## Ca2Ga3InPt2 (Cm, No. 8)
r2SCAN meta-GGA results
reflectance (450 nm): 51 %
reflectance (550 nm): 51 %
reflectance (633 nm): 55 %
reflectance (650 nm): 56 %

## Cu6GaGe (P-6m2, No. 187)
r2SCAN meta-GGA results
reflectance (450 nm): 53 %
reflectance (550 nm): 64 %
reflectance (633 nm): 54 %
reflectance (650 nm): 54 %

## TiNi9Sn2 (P4/mmm)
r2SCAN meta-GGA results
reflectance (450 nm): 56 %
reflectance (550 nm): 62 %
reflectance (633 nm): 64 %
reflectance (650 nm): 65 %

## AgYZn (P6_3/mmc, No. 194)
r2SCAN meta-GGA results
reflectance (450 nm): 43 %
reflectance (550 nm): 67 %
reflectance (633 nm): 74 %
reflectance (650 nm): 74 %

## Ge2LaSc (Pnma, No. 62)
r2SCAN meta-GGA results
reflectance (450 nm): 46 %
reflectance (550 nm): 43 %
reflectance (633 nm): 41 %
reflectance (650 nm): 41 %

## Mg7Pd2Zn2 (C2/m, No. 12)
r2SCAN meta-GGA results
reflectance (450 nm): 72 %
reflectance (550 nm): 74 %
reflectance (633 nm): 75 %
reflectance (650 nm): 75 %

## GaSr2Zn (P4/mmm, No. 123)
r2SCAN meta-GGA results
reflectance (450 nm): 65 %
reflectance (550 nm): 61 %
reflectance (633 nm): 60 %
reflectance (650 nm): 60 %

## GeIr2Si (P2_1/m, No. 11)
r2SCAN meta-GGA results
reflectance (450 nm): 42 %
reflectance (550 nm): 40 %
reflectance (633 nm): 36 %
reflectance (650 nm): 35 %

## InN2SSc4 (P-6m2, No. 187)
r2SCAN meta-GGA results
reflectance (450 nm): 37 %
reflectance (550 nm): 39 %
reflectance (633 nm): 42 %
reflectance (650 nm): 43 %

## La5Zn (P4/mmm, No. 123)
r2SCAN meta-GGA results
reflectance (450 nm): 67 %
reflectance (550 nm): 64 %
reflectance (633 nm): 63 %
reflectance (650 nm): 64 %

## Ca3ZrRh4 (P4/mmm)
r2SCAN meta-GGA results
reflectance (450 nm): 38 %
reflectance (550 nm): 51 %
reflectance (633 nm): 58 %
reflectance (650 nm): 60 %

## Ge2LaRh3 (P6/mmm, No. 191)
r2SCAN meta-GGA results
reflectance (450 nm): 42 %
reflectance (550 nm): 60 %
reflectance (633 nm): 64 %
reflectance (650 nm): 63 %